* surface step Ru(CO)<sub>2</sub>(ads) → Ru(CO)(ads) + CO(ads) on CsCl-structured RuSi(110) with mixed Ru/Si termination: harmonic transition-state theory on RPBE//rev-vdW-DF2 log10 of the forward rate constant in s⁻¹ (200 °C) 4.8, log10 of the forward rate constant in s⁻¹ (300 °C) 6.2, log10 of the forward rate constant in s⁻¹ (400 °C) 7.2, log10 of the backward rate constant in s⁻¹ (300 °C, per site at unit coverages) 8.3